Q: What does DFT-PBE give for the (100) facet of IrPdSi₂ (space group #31) (5.2 Å film)?
A: The DOS within ~0.4 eV of E_F is 0.402 states/eV per atom.

Q: What does DFT (LDA) give for a neutral vacancy on the Ge sublattice (next to 1 Si and 3 Sn) in ordered Sn₀.₂₅Si₀.₂₅Ge₀.₅ (space group #160) (28-atom cell)?
A: The DOS within ~0.4 eV of E_F is 0.229 states/eV per atom.

Q: What does DFT-PBE give for a neutral vacancy on the C sublattice (next to 4 Si) in GeSi₃C₃Sn (space group #156) (32-atom cell)?
A: The DOS within ~0.4 eV of E_F is 0.166 states/eV per atom.

Q: What does optB88-vdW give for AlAg (space group #123)?
A: The DOS within ~0.4 eV of E_F is 0.355 states/eV per atom, the isotropically averaged Drude plasma energy is 8.629 eV, the bare in-plane plasma frequency ω_p,ab is 8.600 eV, the unscreened plasma frequency along c is 8.687 eV, the (ρλ)_avg over directions is 7.773 10⁻¹⁶ Ω m² and the in-plane ρλ product is 7.685 10⁻¹⁶ Ω m².

Q: What does DFT-r2SCAN give for MoNbO₄ (space group #113)?
A: The DOS within ~0.4 eV of E_F is 0.361 states/eV per atom.

Task: estimate the DFT-PBEsol result for ZrAgCu₄ (space group #216) (remark: doubtful: the k-mesh, or the interpolation on it, may be too coarse).
Answer: DOS within ~0.4 eV of E_F 0.456 states/eV per atom

Task: estimate the DFT (LDA) result for a substitutional Sb impurity at the Te site (site 2 of 2) in Sn₂SSeTe₂ (space group #156) (1 in 8).
Answer: DOS within ~0.4 eV of E_F 0.478 states/eV per atom

Q: What does PBE+D3(BJ) give for a neutral vacancy on the Te sublattice (site 1 of 4) in TiMo₃S₄Te₄ (space group #156) (36-atom cell)?
A: The DOS within ~0.4 eV of E_F is 0.306 states/eV per atom.

Q: What does DFT-r2SCAN give for a substitutional Pb impurity at the Ag site in L12 Ag₃In (1 in 24)?
A: The DOS within ~0.4 eV of E_F is 0.290 states/eV per atom.

Task: estimate the r2SCAN+rVV10 result for ordered Hf₀.₂Ti₀.₈N (space group #71).
Answer: DOS within ~0.4 eV of E_F 0.393 states/eV per atom

Q: What does DFT-PBE give for a substitutional Pb impurity at the vanadium site in Ti₂TaVSi₄ (space group #25) (1 in 4)?
A: The DOS within ~0.4 eV of E_F is 0.608 states/eV per atom.

Task: estimate the DFT-PBE result for a neutral vacancy on the Si sublattice (site 1 of 4) in HfZr₂TiSi₄ (space group #6) (32-atom cell).
Answer: DOS within ~0.4 eV of E_F 0.481 states/eV per atom